Compound	Symmetry	Case	Method	Nearest-neighbor distance of Au at the dislocation core, charge state 0 [Å]	net atomic charge of Au at the dislocation core from Löwdin population analysis, charge state 0 [e]	Distance of the lowest-energy site from the dislocation core centre, charge state 0 [Å]	Excess Voronoi volume, in the undecorated dislocation core, of the lowest-energy site for defect charge 0 [%]
GaAs	F-43m	Au on Ga's site at the As core of the perfect 60° dislocation, Burgers vector 1/2⟨110⟩, line along ⟨110⟩, glide plane (111), core structure: glide set, with a 5/7 ring and a single period, one defect per 16.0 Å of line	DFT (r2SCAN)	2.45	0.46	2.9	-1.8